DFT results

| compound | case | method | remark | co-adsorption energy of both molecules before reaction (negative if bound) [eV] |
|---|---|---|---|---|
| amorphous SiO2 with 4.1 × 10¹⁴ F atoms/cm² | etch step (*O)2SiF2 + HF(g) + HF(g) → (*O)SiF3 + *OH + HF(g) (HF breaking the Si-O back bond, with a second HF as the proton's relay), central Si with r(Si–F) = 1.56, 1.58 Å and r(Si–O) = 1.60, 1.61 Å before reaction, scissile bond 1.61 Å, A_cell = 1.45 nm² | HSE06-D3(BJ)//r2SCAN+rVV10 with a CCSD(T) cluster correction | not checked against measurements; a lower adsorbed state, with the proton already passed, may exist; one patch of a glass that a learned potential made; one site of one small amorphous model; the surface is metastable, as it has a lower form | -0.60 |